First-principles data

silicon disulfide, atomically thin sheet, untwisted bilayer, S over a subsurface S site of the other layer | r2SCAN+D3(BJ) | electron affinity (EA) 4.98 eV
ZrSeHI, atomically thin sheet, 2L, θ = 180°, Se atop I | r2SCAN+D3(BJ) (remark: doubtful) | electron affinity (EA) 2.64 eV
Sb2SSe2, sheet, two layers, turned 180°, Se over S | MGGAC | electron affinity (EA) 4.70 eV